Simulation summary

Q: What does DFT-HSE06 give for the (001) surface of diamond-cubic germanium (space group No. 227) (5.8 Å film, hydrogen-capped)?
A: The EA is 2.90 eV.

Task: estimate the optB86b-vdW result for a neutral Ge vacancy in a sheet of GeH (36-atom cell).
Answer: EA 4.73 eV

Q: What does HSE06@PBE give for a (100) film of RbGaF4 (about 7 Å thick (on the ordered crystal's own axes), with H for the outermost F)?
A: The EA is 0.81 eV.

Q: What does PBEsol+D3 give for the (101̄1) surface of T2-Al₂MgC₂ (space group No. 164) (10.5 Å film)?
A: The EA is 2.00 eV.

Q: What does DFT (LDA) give for a sheet of Mo3SSe3Te2 (space group Cm) (2 layers) (remark: doubtful)?
A: The EA is 4.30 eV.

Q: What does HSE06@PBE give for the (110) surface of cubic diamond (carbon) (6.3 Å film, hydrogen-capped)?
A: The EA is 0.87 eV.

Task: estimate the LAK result for the (001) surface of tetragonal tin difluoride (10.2 Å film).
Answer: EA 2.47 eV

Q: What does DFT-r2SCAN give for the (0001) surface of beta-Si3N4 (space group P63/m) (4.4 Å film)?
A: The EA is 4.31 eV.
When Si3N4 (amorphous) is measured, the electron affinity is 2 eV.

Q: What does DFT-PBEsol give for a film with its surfaces parallel to the (100) planes of zirconium(IV) oxide (about 9 Å thick)?
A: The EA is 2.13 eV.

Q: What does DFT-PBE give for the (100) surface of CuIn2PS2 (space group I-4m2) (8.0 Å film)?
A: The EA is 4.46 eV.

Task: estimate the DFT (LDA) result for a two-dimensional crystal of HfSSe (space group No. 156) (3 layers).
Answer: EA 5.35 eV

Task: estimate the DFT-PBEsol result for the (001) surface of barium disulfide (space group No. 63) (9.0 Å film).
Answer: EA 3.08 eV

Task: estimate the PBE+D3(BJ) result for a two-dimensional crystal of arsenious sulfide (space group No. 14) (1 layer).
Answer: EA 3.80 eV

Task: estimate the DFT-HSE06 result for a two-dimensional crystal of Sn₃MgO₄ (space group No. 25) (2 layers) (remark: doubtful).
Answer: EA 3.48 eV

Q: What does PBE+D3(BJ) give for a two-dimensional crystal of W₂Se₃S (space group No. 8) (1 layer) (remark: doubtful)?
A: The EA is 3.37 eV.

Task: estimate the HSE06@PBE result for a two-dimensional crystal of BiSbTe₃.
Answer: EA 4.05 eV